rev-vdW-DF2 predicts that rhombohedral TaLaAs2 (space group R-3m, no. 166) has a density of states within about 0.2 eV of the Fermi level of 0.402 states/eV per atom and a mean Fermi velocity of 4.326 10⁵ m/s. optB88-vdW gives hexagonal SnZr2 (space group P63/mmc, no. 194) (remark: doubtful) a density of states within about 0.2 eV of the Fermi level of 0.419 states/eV per atom.